Simulation summary

The (1 1 1) face of diamond-cubic Ge (13.3 Å film, hydrogen-capped) was studied in DFT (PBEsol) (remark: doubtful: it includes the strain energy of another functional's geometry), where its E_surf with the bulk solid and H2 molecules as reference states equals 0.275 J/m2.
The (11-20) face of SnGeSi (P3m1) (4.2 Å film, hydrogen-capped) was studied in PET-OMat-S (machine-learned potential), where its E_surf with the bulk solid and H2 molecules as reference states equals 0.182 J/m2.
Within DFT (LDA), the (11-20) surface of wurtzite SnC (P63mc) (5.3 Å film, hydrogen-capped) is found to have an E_surf with the bulk solid and H2 molecules as reference states of -0.310 J/m2.
The (1 1 0) face of zinc-blende SnGe (11.0 Å film, hydrogen-capped) was studied in PET-OMAD-S (machine-learned potential), where its E_surf with the bulk solid and H2 molecules as reference states equals 0.421 J/m2.
The (100) surface of SnSiGe2 (C2/m) (13.7 Å film, hydrogen-capped) was studied in DFT (PBE), where its E_surf with the bulk solid and H2 molecules as reference states equals 0.269 J/m2.
The (001) surface of diamond cubic Si (Fd-3m) (10.9 Å film, hydrogen-capped) was studied in DFT (r2SCAN) (remark: doubtful: it includes the strain energy of another functional's geometry), where its E_surf with the bulk solid and H2 molecules as reference states equals 0.523 J/m2.
Within BLYP, the (001) surface of GeSi2 (C2/c) (16.2 Å film, hydrogen-capped) (remark: doubtful: it includes the strain energy of another functional's geometry) is found to have an E_surf with the bulk solid and H2 molecules as reference states of 0.054 J/m2.
The (11-20) face of SiSn (P63mc) (6.3 Å film, hydrogen-capped) was studied in PET-OMAD-S (machine-learned potential), where its E_surf with the bulk solid and H2 molecules as reference states equals 0.300 J/m2.